Calculated properties

Task: estimate the r2SCAN result for ordered Sr0.75Ca1.25NF (space group Cm, monoclinic).
Answer: mean Sr–neighbor distance (6 nearest neighbors) 2.595 Å and mean Ca–neighbor distance (6 nearest neighbors) 2.573 Å

Task: estimate the r2SCAN result for Sr4SbBr5 (space group C2/m, monoclinic).
Answer: mean Sr–neighbor distance (6 nearest neighbors) 3.178 Å

Task: estimate the r2SCAN result for Ra3SrCa2Se3Te3 (space group Cm, monoclinic).
Answer: mean Sr–neighbor distance (6 nearest neighbors) 3.260 Å and mean Ca–neighbor distance (6 nearest neighbors) 3.187 Å

Task: estimate the r2SCAN result for Sr5CaAs4P2 (space group Amm2, orthorhombic).
Answer: mean Sr–neighbor distance (6 nearest neighbors) 3.153 Å

Q: What does HSE06 give for BaSr2CaTe4 (space group Cmmm)?
A: The mean Sr–neighbor distance (6 nearest neighbors) is 3.354 Å.